Calculated properties

At the HISS level, S substituting for C ($\mathrm{S_{C}}$) (site 2 of 2) in monoclinic Hf$_8$C$_3$N$_2$ (C2/m) (1-in-6 replacement) shows a mean density of states in a window of roughly ±0.4 eV centred on E$_F$ of 0.354 states/eV per atom.
According to r2SCAN, Al substituting for Ga in Pt4Zn3Ga (C2/m) (1 in 4) has a mean density of states in a window of roughly ±0.4 eV centred on E$_F$ of 0.206 states/eV per atom.
According to HSE06+D3, BiSbSe4 (P-1) (remark: doubtful) has a formation energy referenced to the C2/m phases of SbSe$_2$ and BiSe$_2$ of 1.031 meV per atom.
According to BEEF-vdW, a slab model of the (100) surface of CuNiO$_2$ (thickness ≈ 7 Å, indices referred to the ordered cell, Li substituted for the outermost Cu) has an electron work function of 5.05 eV.
According to HSE12, CoI3 (C2/m) has a computed VBM–CBM gap of 1.92 eV.
At the PET-OMat-S (machine-learned potential) level, Cd substituting for Ga ($\mathrm{Cd_{Ga}}$) in hexagonal Au$_3$Ag$_3$Ga (P6$_3$/m) (1-in-4 replacement) shows a substitution energy E$_{sub}$ of -0.11 eV.
At the EAM (force field) level, monoclinic Fe$_2$Pt$_4$Pd$_3$ (001) (C2/m) (15.4 Å thin film) shows a surface formation energy of 2.19 J/m2.
At the r2SCAN level, monoclinic La$_4$BiAsPTe (P2/m) shows an average distance from P to its 6 nearest neighbors of 3.048 Å.